| Formula | Case | Functional | Remark | Result |
|---|---|---|---|---|
| the aqueous cleavage of the Si-Si bond of SiF3-SiH2PH2 (a cluster model of phosphorus-doped silicon) by HF2⁻ | 3 further explicit waters, etchant at 1 mol/L, associative path | DLPNO-CCSD(T)/CBS//B3LYP-D4 plus ωB97M-V/SMD solvation | this method missed its lab check; in ωB97M-V/SMD it lies below a neighboring minimum, so is no barrier from that side | G(TS4) − G(separated reactants) at 25 °C (TS4 involving 2 H transfers) 22.3 kJ/mol |
| the aqueous cleavage of the Si-N bond of Si(NHSiH3)(NH2)2-NHSiH3 (a cluster model of silicon nitride) by H2F3⁻ | 3 further explicit waters, etchant at 1 mol/L, associative path | r²SCAN-D4/SMD//B3LYP-D4 | this method missed its lab check; in ωB97M-V/SMD it lies below a neighboring minimum, so is no barrier from that side | ΔG(isolated reactants → H-transfer TS4) at 25 °C -54.9 kJ/mol |
| aqueous Si–N bond cleavage in Si(NH2)F2-N(SiH3)2 (Si3N4 cluster model) by H2O with the assistance of NH3 | 3 extra explicit H2O, [etchant] = 1 M, associative pathway | PBE0-D3(BJ)/SMD//B3LYP-D4 | this method missed its lab check | Gibbs energy change from the isolated reactants to the fourth transition state (silicon–oxygen bond formation) at 25 °C 8.7 kJ/mol; relative Gibbs energy of intermediate 4 (adduct, 25 °C, separated reactants taken as zero) -15.7 kJ/mol; relative Gibbs energy of intermediate 5 (adduct, 25 °C, separated reactants = 0) -28.7 kJ/mol; ΔG_TS6 relative to the separated reactants, H-transfer step, 25 °C -5.9 kJ/mol; G(Int6, adduct) − G(separated reactants) at 25 °C -10.8 kJ/mol; Gibbs energy of the seventh transition state relative to the separated reactants, Si-N breaks, 25 °C -2.9 kJ/mol |
| the aqueous cleavage of the Si-N bond of Si(NH2)(OH)2-N(SiH3)2 (a cluster model of silicon nitride) by OH⁻ with N(CH3)4⁺ | 3 further explicit waters, etchant at 1 mol/L, its parts already together, associative path | ωB97M-V/C-PCM//B3LYP-D4 | this method missed its lab check | ΔG‡ of TS4 measured from the separated reactants at 25 °C (Si–N scission and H transfer) 41.6 kJ/mol; product-complex free energy at 25 °C, referenced to the free reactants -30.9 kJ/mol |
| aqueous Ge–N bond cleavage by HF and H3O⁺ in the GeF3-NHGe(OH)3 cluster model of an oxidized germanium nitride surface | 3 additional explicit water molecules, 1 M preassociated etchant, associative pathway | PBE0-D3(BJ)/SMD//B3LYP-D4 | this method missed its lab check; no saddle was found, so a constrained structure stands in for it | G(TS4) − G(separated reactants) for Ge-N cleavage at 25 °C -8.9 kJ/mol |
| Si–Si bond scission by NH2O⁻ in water for the silicon model cluster SiF3–SiH3 | 3 extra explicit H2O, [etchant] = 1 M, associative pathway | r²SCAN-D4/SMD//B3LYP-D4 | this method missed its lab check | Gibbs energy change from the isolated reactants to the fourth transition state (silicon–oxygen bond formation) at 25 °C -44.0 kJ/mol; relative Gibbs energy of intermediate 4 (adduct, 25 °C, separated reactants taken as zero) -58.5 kJ/mol; Gibbs energy of the fifth transition state relative to the separated reactants (Si-Si breaks, 25 °C) -35.8 kJ/mol; Gibbs energy of the fifth intermediate relative to the separated reactants (with the bond broken and a new group on the center, 25 °C) -58.0 kJ/mol; ΔG_TS6 relative to the separated reactants, H-transfer step, 25 °C -63.0 kJ/mol; product-complex free energy at 25 °C, referenced to the free reactants -167.5 kJ/mol |
| the aqueous cleavage of the Si-N bond of Si(NH2)F2-NHSiH3 (a cluster model of silicon nitride) by water (helped by NH3) | 3 further explicit waters, etchant at 1 mol/L, associative path | ωB97M-V/SMD//B3LYP-D4 | this method missed its lab check; in ωB97M-V/SMD it lies below a neighboring minimum, so is no barrier from that side | ΔG(isolated reactants → H-transfer TS4) at 25 °C -3.4 kJ/mol; Gibbs energy change from the isolated reactants to the fifth transition state (H transfer) at 25 °C -7.7 kJ/mol |
| aqueous-phase scission of the titanium–oxygen bond in Ti(OH)3-OTi(OH)3 (a molecular model for TiO2) by H3PO4 | 1 further explicit water, 1 mol/L etchant, metal-first pathway (the new group binds the metal first) | LC-ωPBE-D3(BJ)/SMD//B3LYP-D4 | this method missed its lab check; in ωB97M-V/SMD it lies below a neighboring minimum, so is no barrier from that side; includes the metal's uptake of water; the metal may hold too few waters; forms with a further bridge, which can be much lower, were left out | G(TS4) − G(separated reactants) for Ti-O cleavage at 25 °C 3.0 kJ/mol |